Computed values

## SO3 in P212121, ion: H, by: interstitial, directions: 3
a search for hops corrected in HSE06 (with a learned potential, which alone relaxed some or all structures) results
migration barrier for interstitial H in all three directions, by HSE06: 0.20 eV

## SrSb(HTeO6)(OH)F in P21/c
r2SCAN results
bulk modulus: 57 GPa

## Co6Sn2N in Fm-3m
r2SCAN results
shear modulus: 86 GPa
Young's modulus: 223 GPa

## CaHg2O2 in C2/m
r2SCAN results
shear modulus: 22 GPa
Young's modulus: 57 GPa

## KSn2I4Cl in Cmcm
r2SCAN results
formation energy: -0.90 eV per atom

## Mn3Os2Ir4 in I4/mmm
r2SCAN results
volume: 13.8 Å³ per atom

## Sr12Ti10GeSiO36 in P2/m
r2SCAN results
bulk modulus: 188 GPa

## Bi7Ta3O18 in C2/m
r2SCAN results
net magnetic moment: 0.00 μB per atom

## Zr9Sn3C8 in R-3m
r2SCAN results
volume: 15.3 Å³ per atom

## La4Mo3O12 in P-1
r²SCAN+U results
shear modulus: 72 GPa
Young's modulus: 187 GPa

## KTaAs2 in R-3m
r2SCAN results
volume: 23.6 Å³ per atom

## Ag5Ga4Te9 in C2
r2SCAN results
shear modulus: 14 GPa
Young's modulus: 39 GPa

## Ni4GeSi7 in P-43m, dilute P impurity
r2SCAN results
heat of solution of P: 0.14 eV
heat of solution of P at saturation: 0.45 eV
change of volume by one atom of P: -1.4 Å³
excess of the heat at saturation over that from the element: 0.31 eV

## CsB4CN3 in P63/mmc, neutral V_N, N-rich regime
r2SCAN results
formation energy: 7.22 eV

## diindium trioxide in Pna21
r²SCAN+rVV10 results
density: 6.90 g/cm³
energy above competing phases: 86 meV/atom
cohesive energy: 4.59 eV/atom
lab value: In2O3 (cubic, Ia-3): cohesive energy = 4.4626 eV per atom (0 K); In2O3 (phase not stated): density = 7.179 g/cm³ (cubic)

## Tm3YBi4 in Pm-3m
r2SCAN results
remark: 4f moments left out
net magnetic moment: 0.00 μB per atom

## GdCuMg2(BF4)8 in P-1
r²SCAN+rVV10 results
volume: 11.1 Å³ per atom

## LuGeSe3 in P21/c
r²SCAN+D4 results
formation energy: -1.07 eV per atom

## Y5Sb4 in Cmce
r2SCAN results
mean energy of a set of vacancies: 1.19 eV

## AgIn5Se4S4 in F-43m
HSE06 with spin-orbit coupling results
computed band gap: 0.00 eV

## W2Be3Si in P4332
r2SCAN results
net magnetic moment: 0.00 μB per atom

## Nb3Ir in P4/mmm
r2SCAN results
density: 11.50 g/cm³
energy above competing phases: 187 meV/atom
cohesive energy: 6.91 eV/atom
states at Fermi level: 0.74 per eV per atom
lab value: Nb3Ir (Pm-3n): density = 11.52 g/cm³

## Sc2TiO5 in Cmc21
HSE06 results
computed band gap: 5.05 eV

## Ni3Sb in Cmcm
r2SCAN results
net magnetic moment: 0.04 μB per atom